TiTaB3 (Cmcm), (001) surface, 7.7 Å film
functional: HSE03
density of states within about 0.2 eV of the Fermi level: 0.320 states/eV per atom

In$_{2}$Sn$_{7}$ (P$\bar{3}$1m, trigonal), (10$\bar{1}$0) slab, thickness t = 4.9 Å
functional: GGA-PBEsol
remark: doubtful: the cells may differ in a second way, such as a distortion that only some of them made, so their differences needn't come from the stated change
density of states within about 0.2 eV of the Fermi level: 0.590 states/eV per atom

Zr$_{3}$Ga$_{3}$Al (C2/m, monoclinic), (001) slab, thickness t = 12.6 Å
functional: r2SCAN+D3(BJ)-ATM
density of states within about 0.2 eV of the Fermi level: 0.510 states/eV per atom

AuIn2Sn2Sb (R-3m)
functional: r2SCAN+SOC
density of states within about 0.2 eV of the Fermi level: 0.383 states/eV per atom

MnFe$_{3}$Ni (I4mm, tetragonal), (110) slab, thickness t = 9.8 Å
functional: GGA-PBEsol
remark: doubtful
density of states within about 0.2 eV of the Fermi level: 1.354 states/eV per atom
spin polarisation near the Fermi level: -29.17 %
largest spin moment on one atom: 2.766 μB

Ir$_{3}$Ge (I4/mcm, tetragonal)
functional: GGA-PBEsol
density of states within about 0.2 eV of the Fermi level: 0.568 states/eV per atom
shear modulus (Hill average): 124.6 GPa
Young's modulus (Hill average): 329.8 GPa
elastic constant C11: 490.4 GPa
elastic constant C12: 210.3 GPa
elastic constant C13: 227.2 GPa

Ga2S2Te (R-3m)
functional: rVV10
density of states within about 0.2 eV of the Fermi level: 0.278 states/eV per atom
elastic constant C11: 98.56 GPa
elastic constant C12: 49.25 GPa
elastic constant C13: 20.07 GPa
elastic constant C33: 42.24 GPa
elastic constant C44: 0.23 GPa

Sc$_{3}$Sb$_{2}$S (P$\bar{3}$m1, trigonal), (11$\bar{2}$0) slab, thickness t = 7.8 Å
functional: r2SCAN+SOC
density of states within about 0.2 eV of the Fermi level: 0.437 states/eV per atom